Calculated properties

According to rVV10, Sc4C2F3 (P-3m1) (remark: without LO-TO splitting) has a highest optical phonon frequency at Γ of 594 cm⁻¹.
At the PBEsol level, intermetallic Ba2PdSn6 (P-3m1) (remark: without LO-TO splitting) shows a highest optical phonon frequency at Γ of 155 cm⁻¹.